{"formula": "otherwise bare InP(110)", "case": "reaction Ga(CH3)2* → GaCH3* + CH3(g) (desorption of a radical) at a surface P atom, cell cross-section 1.47 nm² parallel to the surface", "xc": "HSE06-D3(BJ)//r2SCAN+rVV10", "remark": "not checked against measurements; includes a rearrangement of the surface", "E_des [eV]": 3.05}
{"formula": "4H-polytype SiC, (000-1) surface with bilayer steps, remaining dangling bonds terminated by H", "case": "reaction CH3* → CH3(g) (desorption of a radical) at a surface Si atom at a step's edge, neighbouring Si site occupied by H, cell area 2.62 nm²", "xc": "r2SCAN+rVV10", "remark": "not checked against measurements", "E_des [eV]": 3.53}